Pt2Ta3V3 (R32); r2SCAN meta-GGA; states at Fermi level with spin-orbit coupling: 0.79 per eV per atom; cohesive energy with spin-orbit coupling: 6.33 eV/atom
ordered Hf0.5Ti0.5Al3 (P4/mmm); r2SCAN meta-GGA; states at Fermi level with spin-orbit coupling: 0.47 per eV per atom; cohesive energy with spin-orbit coupling: 4.43 eV/atom
Nd3Tl (Pm-3m); r2SCAN meta-GGA (remark: 4f levels left out); states at Fermi level with spin-orbit coupling: 0.94 per eV per atom
IrPd2Sn4 (R-3m); r2SCAN meta-GGA; states at Fermi level with spin-orbit coupling: 0.34 per eV per atom
Ca6PtSb2 (P-62m); r2SCAN+rVV10; states at Fermi level with spin-orbit coupling: 0.47 per eV per atom
ordered TiPtGa0.5Al0.5 (P-6m2); r2SCAN meta-GGA; states at Fermi level with spin-orbit coupling: 0.42 per eV per atom
GePt3Sn4Sr2 (P-4m2); r2SCAN meta-GGA; states at Fermi level with spin-orbit coupling: 0.38 per eV per atom
Ga3IrSc3Si2 (P-62m); r2SCAN meta-GGA; states at Fermi level with spin-orbit coupling: 0.24 per eV per atom
As2HfMn (P-3m1); r2SCAN meta-GGA; states at Fermi level with spin-orbit coupling: 0.28 per eV per atom
Al3AuBa2Ga4 (P-4m2); r2SCAN meta-GGA; states at Fermi level with spin-orbit coupling: 0.33 per eV per atom
Co2TaZr (Amm2); r2SCAN meta-GGA; states at Fermi level with spin-orbit coupling: 0.73 per eV per atom; cohesive energy with spin-orbit coupling: 5.76 eV/atom
CuRhSb6 (C2/m); r2SCAN+rVV10; states at Fermi level with spin-orbit coupling: 0.40 per eV per atom
MnAu5Zn (P4/mmm); r2SCAN meta-GGA; states at Fermi level with spin-orbit coupling: 0.31 per eV per atom
Au3Ba4Bi (I4/mmm); r2SCAN meta-GGA; states at Fermi level with spin-orbit coupling: 0.65 per eV per atom
Mg4PdSn (C2/c); r2SCAN meta-GGA; states at Fermi level with spin-orbit coupling: 0.33 per eV per atom
AsBi2Rh3 (Cmc21); r2SCAN meta-GGA; states at Fermi level with spin-orbit coupling: 0.49 per eV per atom
BCa2Pd6Sb (R-3m); r2SCAN meta-GGA; states at Fermi level with spin-orbit coupling: 0.43 per eV per atom
Nb3Se2Te4 (P3m1); r2SCAN+rVV10; states at Fermi level with spin-orbit coupling: 0.41 per eV per atom
Au3InPd6 (P21/m); r2SCAN meta-GGA; states at Fermi level with spin-orbit coupling: 0.51 per eV per atom
AsIrO6Zn (P-31c); r2SCAN meta-GGA; states at Fermi level with spin-orbit coupling: 0.12 per eV per atom
Bi3CuTb5 (P-62m); r2SCAN+rVV10 (remark: 4f levels left out); states at Fermi level with spin-orbit coupling: 0.78 per eV per atom
AgPt12Sb3 (P4/mmm); r2SCAN meta-GGA; states at Fermi level with spin-orbit coupling: 0.43 per eV per atom
Pt2Ta3Ti3 (Pmm2); r2SCAN meta-GGA; states at Fermi level with spin-orbit coupling: 0.45 per eV per atom; cohesive energy with spin-orbit coupling: 6.48 eV/atom
Sc6Te2W (P-62m); r2SCAN meta-GGA; states at Fermi level with spin-orbit coupling: 0.81 per eV per atom